[TPSS] CsKPdO2 (C2/m), on the lattice of KRbPdO2: calculated minimum direct band gap = 1.602 eV
[r2SCAN] Al3BInP5 (R3m, rhombohedral), in the unit cell of InAl3BAs5: mean nearest-neighbour distance = 2.356 Å, average distance from the P site to the atoms in its nearest-neighbour shell = 2.436 Å